DFT results

| formula | symmetry | system | theory | result | lab value |
|---|---|---|---|---|---|
| ordered In0.25Ga0.75P | P-4m2 | - | r²SCAN+D3(BJ) | hole mass (harmonic mean over directions) 0.225 m_e | - |
| fcc Ca | - | -1% biaxial strain in the (111) plane | r²SCAN | resistivity from phonons at 300 K (in the basal plane) 6.058 μΩ cm; resistivity from phonons at 300 K (along c) 6.286 μΩ cm; electrons' mean free path at 300 K 23.61 nm | unstrained Ca (Fm-3m): resistivity 3.6 μΩ cm (273 K), resistivity 3.42 μΩ cm (under normal conditions) |